Computed values

The N-H pair (N_O–H_i) in cubic In2O3 (in the q = 0 charge state) was studied in r2SCAN, where its Bader charge of In (mean over 2 atoms 2.2 Å from the defect's centre) equals 1.88 e, its Bader charge of In (one atom 2.3 Å from the defect's centre) equals 1.88 e, its Bader charge of O (one atom 2.4 Å from the defect's centre) equals -1.30 e, its Bader charge of O (one atom 2.7 Å from the defect's centre) equals -1.29 e, its Bader charge of O (mean over 2 atoms 2.8 Å from the defect's centre) equals -1.29 e and its Bader charge of In (one atom 3.0 Å from the defect's centre) equals 1.93 e.
A surface In atom (bonded to 3 P, and to Cl of the adsorbate; 0.3 Å below the adsorbate-free surface's top heavy atom) beside the adsorbed product of the step HfCl4 → HfCl3* + Cl* on bare (110) face of InP (coverage = 0.68/nm2) was studied in r2SCAN on r2SCAN+rVV10 geometries (remark: the product may have lower forms), where its Bader charge of In (ground state) equals 1.09 e and its Bader charge of In (with the core hole, counting its charge) equals 1.27 e.
Within r2SCAN, In migration by the vacancy mechanism in CuAl2 (space group I4/mcm) (on Al's site, paired with a vacancy of Al) is found to have a Bader charge of In (in the lowest state) of 0.17 e, a magnetic moment of In (in the lowest state) of 0.0 μB, a relaxation volume (in the lowest state) of 1.4 Å³, a shortest In-Cu distance (in the lowest state) of 2.74 Å and a shortest In-Al distance (in the lowest state) of 2.96 Å.
Within r2SCAN, an excess In atom in non-crystalline Al3O3N (charge state 0, averaged over the lowest-energy site in each cell) (remark: a learned potential made the glass; charge or spin leaves the guest in some cells) is found to have a Bader charge of In of 0.56 e and a net spin moment of 1 μB.
Within r2SCAN, Sn on In's site in CuAu-I ordered InGaAs2 (space group P-4m2) (In and Ga in alternate (001) planes (the real alloy is mostly random), charge +1, atom: In with 4 As at 2.62 to 2.65 Å, 4.2 Å from the defect) is found to have a Bader charge of In (ground state) of 0.71 e and a change in the Bader charge of In (from the perfect crystal) of 0.00 e.
In_Ru at the (111) intrinsic stacking fault in Ru (space group Fm-3m) was studied in r2SCAN (VASP), where its Bader charge of In (on the site nearest the fault plane) equals 0.6 e, its shortest In-Ru distance (on the site nearest the fault plane) equals 2.726 Å, its displacement of In off its site (on the site nearest the fault plane) equals 0.08 Å, its Bader charge of In (far from the fault) equals 0.6 e, its shortest In-Ru distance (far from the fault) equals 2.768 Å and its displacement of In off its site (far from the fault) equals 0.00 Å.
A surface In atom (bonded to 3 O; 0.9 Å below the adsorbate-free surface's top heavy atom) beside reacted AlMe2Cl (split into CH3AlCl (on O) and CH3 (on O)) on bare, unpassivated amorphous InGaZnO4 (coverage = 0.86/nm2) was studied in r2SCAN on r2SCAN+rVV10 geometries (remark: one small patch, and a learned potential made the glass; other products may be lower), where its Bader charge of In (ground state) equals 1.26 e and its Bader charge of In (with the core hole, counting its charge) equals 1.58 e.
Within r2SCAN, In_Ti substitutional defect in amorphous Ti42C17N41 (site average) (remark: a learned potential made the glass) is found to have a Bader charge of In of 1.46 e, a Bader volume of In of 12.9 Å³, a magnetic moment of In of 0.0 μB and a distance from In to its nearest atom of 2.11 Å.